Simulation summary

crystal  symmetry  system  functional  remark  result
CoCu  -  thin film exposing the (11-20) face, around 7 Å in thickness  DFT-PBE  -  DOS within ~0.2 eV of E_F 1.054 states/eV per atom; spin polarization near the Fermi level -71.34 %; largest atomic spin magnetic moment 1.799 μ_B
D019 MoCo3(0001)  P6_3/mmc, hexagonal  thickness t = 8.2 Å  DFT-PBEsol  -  DOS within ~0.2 eV of E_F 1.150 states/eV per atom; spin polarization near the Fermi level -37.51 %; largest atomic spin magnetic moment 0.733 μ_B
Cu3SbSe4  I-42m  (100) surface, 5.6 Å film  DFT-r2SCAN  -  DOS within ~0.2 eV of E_F 0.460 states/eV per atom
MnNiAs  F-43m, cubic  -  DFT-PBE  -  DOS within ~0.2 eV of E_F 0.278 states/eV per atom; average Fermi velocity 6.420 10⁵ m/s; spin polarization near the Fermi level 99.28 %; largest atomic spin magnetic moment 3.510 μ_B
ordered NiGe0.5Si0.5  P2_1/m, monoclinic  -  DFT-PBEsol  -  DOS within ~0.2 eV of E_F 0.289 states/eV per atom
AuZnGa  -  thin film exposing the (10-10) face, thickness: approx. 12 Å, indexing: ordered cell, substitution: Ag for outermost Au  vdW-DF2  -  DOS within ~0.2 eV of E_F 0.336 states/eV per atom
MnZn(110)  Pm-3m, cubic  thickness t = 8.3 Å  DFT-PBEsol  -  DOS within ~0.2 eV of E_F 0.905 states/eV per atom; spin polarization near the Fermi level -60.35 %; largest atomic spin magnetic moment 3.329 μ_B
fluorite-type lutetium dihydride(110)  -  thickness t = 3.5 Å  DFT-PBE  -  DOS within ~0.2 eV of E_F 0.286 states/eV per atom
PdTe2  -  (10-10) film, about 10 Å thick, with Se for the outermost Te  DFT-PBEsol  -  DOS within ~0.2 eV of E_F 0.399 states/eV per atom
CoPd  R-3m  (10-10) surface, 5.4 Å film  r²SCAN+rVV10  -  DOS within ~0.2 eV of E_F 0.792 states/eV per atom; spin polarization near the Fermi level -65.45 %; largest atomic spin magnetic moment 2.161 μ_B
AuGa  Pnma  (001) surface, 6.5 Å film  PBE+D4  doubtful  DOS within ~0.2 eV of E_F 0.288 states/eV per atom
HfTaC2(110)  P4/mmm, tetragonal  thickness t = 6.8 Å  DFT-PBEsol  -  DOS within ~0.2 eV of E_F 0.272 states/eV per atom
CoAgAl2  P4/mmm, tetragonal  -  DFT-PBEsol  -  DOS within ~0.2 eV of E_F 0.346 states/eV per atom; average Fermi velocity 6.424 10⁵ m/s; spin polarization near the Fermi level 6.04 %; Voigt–Reuss–Hill shear modulus 61.08 GPa; Hill Young's modulus E_H 159.5 GPa; second-order elastic constant C11 237.2 GPa
PbBi(110)  P4/mmm, tetragonal  thickness t = 12.5 Å  r²SCAN+SOC  doubtful  DOS within ~0.2 eV of E_F 0.538 states/eV per atom
TiNiGe2(100)  Pmn2_1, orthorhombic  thickness t = 5.8 Å  optB88-vdW  -  DOS within ~0.2 eV of E_F 0.782 states/eV per atom
B2 nickel monoaluminide(110)  -  thickness t = 18.2 Å  DFT-PBEsol  -  DOS within ~0.2 eV of E_F 0.465 states/eV per atom
CoRuGeSi(110)  P4mm, tetragonal  thickness t = 4.4 Å  DFT-PBEsol  -  DOS within ~0.2 eV of E_F 1.151 states/eV per atom
Ti3Sn  Cmcm  (001) surface, 7.0 Å film  DFT-PBEsol  -  DOS within ~0.2 eV of E_F 1.812 states/eV per atom
B2 cobalt monoaluminide(110)  Pm-3m, cubic  thickness t = 18.1 Å  DFT-PBE  -  DOS within ~0.2 eV of E_F 0.492 states/eV per atom
Ta3Ge4Si2(001)  C2, monoclinic  thickness t = 6.7 Å  DFT-r2SCAN  -  DOS within ~0.2 eV of E_F 0.842 states/eV per atom
ThCr2Si2-type BaRu2As2(101)  -  thickness t = 7.9 Å  DFT-PBEsol  -  DOS within ~0.2 eV of E_F 0.940 states/eV per atom
IrPt(010)  Pmmn, orthorhombic  thickness t = 5.8 Å  DFT-r2SCAN  -  DOS within ~0.2 eV of E_F 1.396 states/eV per atom
ScTaB2  Pmn2_1, orthorhombic  -  revPBE  -  DOS within ~0.2 eV of E_F 0.502 states/eV per atom
Pb3Si2C3  P3m1, trigonal  2D sheet, 1-layer-thick film  WC  -  DOS within ~0.2 eV of E_F 0.215 states/eV per atom
HfNiGeSi  Pmn2_1, orthorhombic  -  AM05  -  DOS within ~0.2 eV of E_F 0.327 states/eV per atom
rock-salt YBi  Fm-3m  (001) surface, 19.0 Å film  DFT-PBE  -  DOS within ~0.2 eV of E_F 0.128 states/eV per atom
D022 VNi3(100)  -  thickness t = 7.0 Å  DFT-PBEsol  -  DOS within ~0.2 eV of E_F 1.219 states/eV per atom
ordered Ta0.25Nb0.75Ru  -  thin film exposing the (010) face, thickness: approx. 12 Å, indexing: ordered cell, substitution: W for outermost Nb  DFT-PBEsol  -  DOS within ~0.2 eV of E_F 0.816 states/eV per atom
B2 AuMg  Pm-3m  (110) surface, 4.6 Å film  DFT-PBEsol  -  DOS within ~0.2 eV of E_F 0.370 states/eV per atom
NbS2  R-3m  sheet, 3 layers  DFT (LDA)  -  DOS within ~0.2 eV of E_F 0.577 states/eV per atom
InCu2Sb  P-6m2  (11-20) surface, 6.3 Å film  DFT-PBE  -  DOS within ~0.2 eV of E_F 0.594 states/eV per atom
RhPt  R-3m  (10-10) surface, 5.5 Å film  DFT-r2SCAN  -  DOS within ~0.2 eV of E_F 1.681 states/eV per atom